First-principles data

When oxygen interstitial near the heterointerface of an amorphous HfO$_2$ film on amorphous InGa$_3$Zn$_2$O$_8$ (0.7 Å into the amorphous HfO2 from interface 1, bonded to 2 O at charge +2, bonded to 2 Hf + 2 Zn at charge -2) is calculated with HSE06 (remark: one site in one model; a metastable level; includes a wider rearrangement of the stack; this method missed its lab check; includes rebonding), the vertical level above valence band of amorphous InGa3Zn2O8 (charge -1 to -2) is 3.41 eV, the relaxation energy after the vertical transition (charge -1 to -2) is 1.86 eV and the mass-weighted displacement ΔQ between the charge states (-1/-2) is 9.4 amu^½ Å.